Simulation summary

r2SCAN on HSE06 geometries run on monoclinic hafnium oxide in P21/c, substitutional Mn impurity at the Hf site, charge -2, spin 5/2, about C1 symmetry, nucleus: O with 3 Hf at 2.08 to 2.20 Å and 1 Mn at 2.34 Å, 2.34 Å from the atom with the most spin finished: C_Q(¹⁷O) = 0.48 MHz, local spin population from Voronoi analysis = 0.040 electrons
r2SCAN on HSE06 geometries run on alpha-quartz silica in P3221, pair made of a substitutional Hf impurity at the Si site and a native O interstitial, charge -1, spin 1/2, about C1 symmetry, nucleus: O with 1 Si at 1.68 Å and 1 Hf at 2.05 Å, part of the defect, 2.05 Å from the atom with the most spin finished: C_Q(¹⁷O) = -5.03 MHz, local spin population from Voronoi analysis = 0.437 electrons